Cd₅ZnS₆ (space group P3m1); r²SCAN; lowest q = 0 optical phonon frequency ν_opt (minus sign if imaginary) 25.87 cm^-1; lattice thermal conductivity at 300 K, averaged over x, y and z 7.747 W/m·K; κ_ph(300 K) perpendicular to the c axis 7.925 W/m·K; κ_l,avg (300 K, no isotope scattering) 8.030 W/m·K
Ba3O2Te (space group P-3m1); PBEsol (remark: doubtful: two programs disagree under PBEsol); lowest q = 0 optical phonon frequency ν_opt (minus sign if imaginary) 18.57 cm^-1